alpha-quartz SiO₂ (space group P3₂21, No. 154), (Mg_{Si}–Al_{Si}) defect complex, charge -1, C1 symmetry, local vibrational mode: the only one, an asymmetric O-O-Si stretch, in a phonon gap by PBEsol at r²SCAN's lattice (remark: its lab check passed, but had no case like this; may lie within the host's longitudinal optical band) -> harmonic wavenumber 896 cm-1
bare Si(001)-2×1, band of the twist of SiH2 bonded to two Si (mixed with the motion of the slab's own bonds; one mode per cell) at the reacting site after the step SiH2(g) → SiH2* (at the two atoms of one dimer (bare Si and bare Si)), in-plane cell area of 2.4 nm² by rev-vdW-DF2 (remark: the product may have lower forms) -> harmonic wavenumber 534 cm-1
wurtzite GaN (space group P6₃mc, No. 186), (Vac_{Ga}–B_{Ga}) defect complex, charge -3, C1 symmetry, local vibrational mode: the 5th highest of 6 found about its light atoms, in a phonon gap by r²SCAN (remark: its lab check passed, but had no case like this; the defect has a further local mode, which wasn't calculated; further local modes may be missing) -> harmonic wavenumber 472 cm-1, harmonic wavenumber (¹⁰B in place of ¹¹B at the defect's B) 480 cm-1
diamond-cubic Ge, (Hᵢ–Fᵢ) defect complex, at the measured lattice, charge 0, C3v symmetry, local vibrational mode: the 2nd highest of 3, mainly a stretch of Ge-F by GGA-PBEsol (remark: the structure may be metastable in r2SCAN) -> harmonic wavenumber (64-site cell, one k-point) 406 cm-1
β-Si₃N₄ (space group P6₃/m, No. 176), (Si_{N}–B_{Si}) defect complex, charge +2, C1 symmetry, local vibrational mode: the highest of 2, mainly a stretch of N-B by RPBE at r²SCAN's lattice -> harmonic wavenumber 1255 cm-1
monoclinic ZrO2 (space group P21/c), Si on Zr's site next to Ti on Zr's site, charge 0, C1 symmetry, local vibrational mode: the 3rd highest of 3 by RPBE at r²SCAN's lattice (remark: its lab check passed, but had no case like this; the structure may be metastable in r2SCAN; may lie within the host's longitudinal optical band) -> harmonic wavenumber 816 cm-1
hydroxylated α-Al2O3(0001), with 15.3 bridging OH per nm², band of the bend of OH bonded to two Al (the highest in wavenumber of 3 such; 4 modes per cell) at the reacting site after the step O-H* + MoF6 → O-MoF5* + HF, 1.4 nm² cell by r²SCAN+rVV10 (remark: such values missed their lab check in r2SCAN+rVV10; the product may have lower forms) -> harmonic wavenumber (intensity-weighted mean) 963 cm-1, harmonic wavenumber with D in place of H 739 cm-1
sinoite (Si₂N₂O), (Hᵢ–Al_{Si}) defect complex, charge 0, C1 symmetry, local vibrational mode: the highest of 2, mainly a stretch of N-H by r²SCAN -> harmonic wavenumber 3302 cm-1, harmonic wavenumber (D in place of the defect's H) 2409 cm-1, harmonic wavenumber (¹⁵N in place of ¹⁴N at an N 1.03 Å from the defect's H) 3295 cm-1
4H-SiC (space group P6₃mc, No. 186), (Hᵢ–Cl_{C}) defect complex, 4H polytype, charge 0, Cs symmetry, local vibrational mode: the 2nd highest of 3, a bend or wag of H across its bond to Si by RPBE at r²SCAN's lattice -> harmonic wavenumber 1395 cm-1
bixbyite In2O3 (space group Ia-3), Ga on In's site next to interstitial H, charge +1, C1 symmetry, local vibrational mode: the 3rd highest of 4, a bend or wag of H across its bond to O by r²SCAN -> harmonic wavenumber 908 cm-1, harmonic wavenumber (D in place of the defect's H) 665 cm-1, harmonic wavenumber (¹⁸O in place of ¹⁶O at an O 0.98 Å from the defect's H) 906 cm-1
m-HfO₂, (Sr_{Hf}–S_{O}) defect complex, charge +4, at a 3-fold site of O, C1 symmetry, local vibrational mode: the highest of 3, mainly a stretch of O-S by PBEsol at r²SCAN's lattice (remark: its lab check passed, but had no case like this) -> harmonic wavenumber 909 cm-1
2H-MoS₂, (Vac_{S}–C_{S}) defect complex, 2H polytype, at the measured lattice, charge -2, C3v symmetry, local vibrational mode: the 2nd highest of 2 by GGA-PBEsol -> harmonic wavenumber 513 cm-1